As$_2$Se$_3$ (arsenic(III) selenide), S atom occupying a Se lattice site (S$_\text{Se}$) (3-fold site) in a sheet, 1 in 27; GGA-PBEsol; ionization potential 5.30 eV
Zn$_3$Hg$_3$CdTe$_7$ [R3m], neutral Te vacancy (V$_\text{Te}$) (site 2 of 7), 42-atom cell, from the pure elements; HSE (remark: doubtful: it includes the strain energy of another functional's geometry); defect formation energy 2.08 eV
AgAuMg$_2$Ba [I4mm], (100) facet, 8.9 Å film; LDA; work function 2.72 eV
ScTaO$_4$ (scandium orthotantalate) [Pmn2$_1$], (100) facet, 7.8 Å film; HSE; computed band gap 6.09 eV